First-principles data

Q: What does PET-OMat-S (machine-learned potential) give for rhombohedral In4BNAs4 (space group R3m, no. 160)?
A: The lowest optical phonon frequency at Γ (imaginary shown as negative) is 30.53 cm⁻¹.

Task: estimate the HSE06+D3(BJ) result for TaNbTe (space group P4mm) (remark: without LO-TO splitting).
Answer: top zone-centre optical mode 252 cm⁻¹

Task: estimate the vdW-DF-cx result for tetragonal PtNi2CuTi4 (space group P4mm, no. 99) (in the PtNi2CuAl4 lattice).
Answer: density of states within about 0.2 eV of the Fermi energy 1.340 states/eV per atom

Q: What does DFT (PBEsol) give for monoclinic Ti6Si2BC (space group C2/m, no. 12) ((001) in-plane biaxial strain of +1%)?
A: The V/N is 13.8 Å3/atom.

Q: What does DFT (r2SCAN) give for orthorhombic Ru2AgCu3 (space group Amm2, no. 38) (-1.5% uniaxial deformation along [001])?
A: The distance from Cu to its farthest first-shell neighbor is 2.828 Å and the strain averaged over the two transverse directions is 0.492 %.

Q: What does MEAM (force field) give for rhombohedral Mn5CoNi (space group R3m, no. 160) ((0001) in-plane biaxial strain of +2%)?
A: The V/N is 12.3 Å3/atom.

Q: What does DFT (r2SCAN) give for monoclinic In2SnF6 (space group C2/m, no. 12)?
A: The V/N is 18.4 Å3/atom.

Task: estimate the DFT (PBEsol) result for trigonal Ir7RhNi2 (space group P3m1, no. 156) (+1.5% uniaxial deformation along [0001]) (remark: doubtful: the average over energy may be far from the value at the Fermi level itself, and can even change the other way).
Answer: density of states within about 0.2 eV of the Fermi energy 1.422 states/eV per atom

Task: estimate the DFT (PBEsol) result for rhombohedral Co3Ge2Se2 (space group R-3m, no. 166) (in the Co3Ge2S2 lattice).
Answer: average nearest-neighbor distance 2.283 Å and ⟨d_NN⟩ (Se site, 3-fold coordination) 2.197 Å

Q: What does DFT-LDA give for tetragonal Sr3TiFe2O9 (space group P4/mmm, no. 123)?
A: The density of states within about 0.4 eV of the Fermi energy is 0.217 states/eV per atom, the spin polarisation near the Fermi level is -30.80 % and the largest on-site spin moment is 2.600 Bohr magnetons.

Task: estimate the DFT (r2SCAN) result for orthorhombic TiAg5 (space group Cmmm, no. 65) (in the MnAg5 lattice).
Answer: magnetic moment 0.27 Bohr magnetons per atom

Q: What does PBEsol+DMFT give for YCoF6 (space group R-3) (on the lattice of InCoF6)?
A: The maximum dynamically screened moment of a d shell in the paramagnetic state is 3.809 Bohr magnetons and the max. d-shell μ_inst is 3.831 Bohr magnetons.